Cd3Mg2S4Se (R3m) was studied in PET-OMat-S (machine-learned potential), where its E_f equals -0.93 eV/atom.

Within MACE-MPA-0 (machine-learned potential), Nb3N2O3 (Cmc21) (remark: doubtful: it relaxed to a cell whose proportions differ from the given one's by over 8%) is found to have an E_f of -1.80 eV/atom.

BaMgAs (I4/mmm) was studied in PBEsol (remark: doubtful: it includes the strain energy of another functional's geometry), where its E_f equals -0.37 eV/atom.

Within PBE, BaZrO2Se (P4/mmm) is found to have an E_f of -2.51 eV/atom.

Within MACE-MPA-0 (machine-learned potential), CaSnZnO3 (P4mm) (remark: doubtful: it includes the strain energy of another functional's geometry) is found to have an E_f of -1.77 eV/atom.

Within LDA, RuCo3Ni2 (Pmmm) (remark: doubtful: it includes the strain energy of another functional's geometry) is found to have an E_f of 0.10 eV/atom.

Lu2FeGa8 (P4/mmm) was studied in r²SCAN, where its E_f equals -0.40 eV/atom.

Within PBEsol, MoFe2Al (Fm-3m) is found to have an E_f of -0.19 eV/atom.

Within optB88-vdW, WMoS2Te2 (P3m1) is found to have an E_f of -0.57 eV/atom.

BaCa2Bi2 (Cmc21) was studied in LDA (remark: doubtful: it includes the strain energy of another functional's geometry), where its E_f equals -0.98 eV/atom.

HgZn5S5Te (P3m1) was studied in MACE-MPA-0 (machine-learned potential), where its E_f equals -0.63 eV/atom.

Within PBE+U, Gd3YO6 (R-3) is found to have an E_f of -3.90 eV/atom.